(100)-oriented Sr8Ag surface [#139], 20.5 Å film by DFT-r2SCAN -> specific surface energy 0.34 J/m²
KRuTeO6 [P312], (11-20) surface, 10.4 Å film by DFT-r2SCAN (remark: not the ground state) -> specific surface energy 0.58 J/m²
(11-20)-oriented CuZnOS surface [#156], 8.3 Å film by vdW-DF2 (remark: doubtful: it includes the strain energy of another functional's geometry) -> specific surface energy 0.42 J/m²
(100)-oriented Ti5In2Sn surface [#139], 10.3 Å film by DFT (LDA) (remark: doubtful: it includes the strain energy of another functional's geometry) -> specific surface energy 1.69 J/m²
(110)-oriented MgHfPtPd surface [#216], 11.4 Å film by PET-OMat-S (machine-learned potential) -> specific surface energy 1.27 J/m²
(100)-oriented InGa2Al2P5 surface [#119], 3.9 Å film by DFT (LDA) (remark: doubtful: it includes the strain energy of another functional's geometry) -> specific surface energy 0.80 J/m²
(010)-oriented Na3LiWO5 surface [#2], 11.4 Å film by DFT-r2SCAN -> specific surface energy 0.86 J/m²
(100)-oriented TaV5C4 surface [#12], 12.3 Å film by MACE-MPA-0 (machine-learned potential) -> specific surface energy 2.21 J/m²
Mg4NiO5 [C2/m], (100) surface, 12.8 Å film by vdW-DF2 (remark: doubtful: it includes the strain energy of another functional's geometry) -> specific surface energy 3.12 J/m²
(10-10)-oriented Ca2RhZn3 surface [#194], 9.2 Å film by MACE-MPA-0 (machine-learned potential) -> specific surface energy 0.69 J/m²
(010)-oriented PdGa3Sn surface [#11], 7.8 Å film by DFT-PBEsol -> specific surface energy 0.81 J/m²
(10-10)-oriented SrSiV2O8 surface [#147], 13.8 Å film by DFT-HSE06 -> specific surface energy 0.78 J/m²
(010)-oriented La2Fe2Al2C surface [#12], 8.4 Å film by MACE-MPA-0 (machine-learned potential) -> specific surface energy 1.18 J/m²
(100)-oriented Hf2WGa2 surface [#127], 13.8 Å film by DFT-PBEsol -> specific surface energy 2.57 J/m²
(010)-oriented Ti3AuAl2 surface [#65], 17.6 Å film by BLYP (remark: doubtful: it includes the strain energy of another functional's geometry) -> specific surface energy 1.30 J/m²
(100)-oriented CsO2Cl surface [#63], 6.5 Å film by PBEsol+D3 (remark: doubtful: it includes the strain energy of another functional's geometry) -> specific surface energy 0.35 J/m²